reaction Ru(C2H5)Cp(CO)2* + O* → Ru(C2H5)Cp(CO)* + CO2* on Ru(10-11) by harmonic transition-state theory on optB88-vdW//rev-vdW-DF2 (remark: the same calculation in rev-vdW-DF2 missed its lab check on barriers; a bond is so stretched that an adsorbate may be little more than its pieces; the saddle is only one stage's, and another may be higher; the barrier may be far too high, as the path may not begin at the reactant's lowest pose; DFT didn't follow the whole path) → log10 k$_b$ (s⁻¹ per site, unit coverages) at 300 °C -1.4
SiH$_4$* + F* → SiH$_3$* + HF* on Ir(211) (12.8 F/nm² precoverage), simulation cell of 1.09 nm² in the surface plane by harmonic transition-state theory on optB88-vdW//rev-vdW-DF2 (remark: the same calculation in rev-vdW-DF2 missed its lab check on clean surfaces' barriers; the layer rearranges into a higher form than its reference, and a lower one may exist; an adsorbed state may be short-lived; a pose with a barely broken bond is lower; the products may have a lower form, or attract) → log10 k$_b$ (s⁻¹ per site, unit coverages) at 300 °C -1.2